DFT results

According to ωB97X-D3(BJ), gaseous Ta(NtBu)F3 (name: (tert-butylimido)trifluorotantalum) has a zero-point energy of 3.641 eV.
At the ωB97X-D3(BJ) level, gaseous MoCl4(OtBu)⁺ (singlet, rearranged, cation of: (tert-butoxo)tetrachloromolybdenum) shows a zero-point energy of 3.610 eV.
At the ωB97X-D3(BJ) level, gaseous SnCpMe3⁻ (doublet, rearranged, anion of: (cyclopentadienyl)trimethyltin) shows a zero-point energy of 5.112 eV.
At the ωB97X-D3(BJ) level, gaseous GaMeCl2⁺ (doublet, cation of: dichloro(methyl)gallium) shows a zero-point energy of 0.994 eV, a lowest harmonic wavenumber of 33 cm-1 and a highest harmonic wavenumber of 3256 cm-1.
At the ωB97X-D3(BJ) level, gaseous Zn(OAc)⁻ (singlet, rearranged, anion of: (acetato)zinc) shows a zero-point energy of 1.355 eV, a lowest harmonic wavenumber of 49 cm-1 and a highest harmonic wavenumber of 3149 cm-1.
According to ωB97X-D3(BJ), gaseous ScHEt2⁺ (doublet, cation of: diethylhydridoscandium) has a zero-point energy of 3.554 eV.
At the ωB97X-D3(BJ) level, gaseous SnOBr (name: bromooxotin) shows a zero-point energy of 0.059 eV.
At the ωB97X-D3(BJ) level, gaseous Mo(CO)2(PF3)⁻ (doublet, anion of: dicarbonyl(trifluorophosphine)molybdenum) shows a zero-point energy of 0.742 eV.
According to ωB97X-D3(BJ), gaseous CuCl(thf) (name: chloro(tetrahydrofuran)copper) has a zero-point energy of 3.292 eV.
At the ωB97X-D3(BJ) level, gaseous C(OH) (name: hydroxocarbon) shows a zero-point energy of 0.375 eV.
According to ωB97X-D3(BJ), gaseous CHF=CH (name: 2-fluorovinyl radical) has a zero-point energy of 0.833 eV, a lowest harmonic wavenumber of 433 cm-1 and a highest harmonic wavenumber of 3328 cm-1.
At the ωB97X-D3(BJ) level, gaseous GeHI2 (name: diiodogermyl radical) shows a zero-point energy of 0.239 eV.